{"formula": "TiPdSi", "sg": "P4/nmm", "xc": "PBEsol", "lowest optical phonon at the zone centre (negative if imaginary) [cm⁻¹]": 69.36, "reflectance at 589 nm [%]": 54.69, "refractive index at 589 nm": 2.664, "extinction coefficient at 589 nm": 3.177, "refractive index at 193 nm": 1.580, "extinction coefficient at 193 nm": 2.236}
{"formula": "Ti3CoPd2Ge3", "sg": "Amm2", "xc": "LDA", "remark": "doubtful: it includes the strain energy of another functional's geometry", "formation energy [eV per atom]": -0.72}
{"formula": "Ge2Sn3ZnO6", "sg": "P4mm", "case": "at 1 GPa", "xc": "r2SCAN+rVV10", "lattice constant a [Å]": 3.729, "lattice constant c [Å]": 13.14, "density [g/cm³]": 6.022, "mean distance to the nearest neighbour [Å]": 2.086, "shortest distance from Ge to its first shell of neighbours [Å]": 2.086, "longest distance from Ge to its first shell of neighbours [Å]": 2.093}
{"formula": "scheelite-type barium molybdate(VI)", "sg": "I41/a", "case": "-1.5% uniaxial strain along [100]", "xc": "HSE06", "remark": "doubtful", "electron effective mass [electron masses]": 2.18}
{"formula": "LaAuO2", "sg": "Pnnm", "xc": "HSE06+BSE", "refractive index at 589 nm with excitons": 2.529}
{"formula": "MnNi3", "sg": "I4/mmm", "lab value": "MnNi3 (Cu3Au type, ordered, Pm-3m): ordered moment 3.18 μB (for Mn, 298 K, neutron diffraction)", "xc": "r²SCAN", "density of states within about 0.2 eV of the Fermi level [states/eV per atom]": 0.631, "spin polarisation near the Fermi level [%]": -59.92, "largest spin moment on one atom [μB]": 3.616}
{"formula": "dreyerite (bismuth orthovanadate)", "case": "+0.8% biaxial strain in the (100) plane", "xc": "r²SCAN", "hole mass (harmonic mean over directions) [m_e]": 0.803, "energy relative to the unstrained cell [meV/atom]": 1.425, "mean in-plane stress, positive in tension [GPa]": 2.240}
{"formula": "yttrium sesquisulfide", "sg": "P-3m1", "xc": "SevenNet-0 (machine-learned potential)", "bulk modulus [GPa]": 67}